La6TeBr8 (R-3, no. 148) by r2SCAN+rVV10 → mean La Bader volume 24.9 Å^3, mean Te Bader volume 39.7 Å^3, mean Br Bader volume 36.6 Å^3